First-principles data

## triclinic Sb6SeS5 (space group P1, No. 1)
rev-vdW-DF2 results
mean density of states in a window of roughly ±0.4 eV centred on E_F: 0.162 states/eV per atom